{"compound": "SrCaYBiO6", "space_group": "#2", "system": "wavelength: 589", "method": "HSE06 with independent particles", "optical absorption coefficient at 589 nm (HSE06 bands) [per μm]": 0, "electronic dielectric constant ε∞ (HSE06, IPA)": 3.76, "Abbe number νd calculated with HSE06 bands": 25.8}
{"compound": "scandium oxide", "space_group": "#167", "system": "wavelength: 589", "method": "HSE06 with independent particles", "optical absorption coefficient at 589 nm (HSE06 bands) [per μm]": 0, "electronic dielectric constant ε∞ (HSE06, IPA)": 3.80, "Abbe number νd calculated with HSE06 bands": 42.1, "measured": "Sc2O3 (Ia-3): electronic permittivity = 3.96 (square of refractive index)"}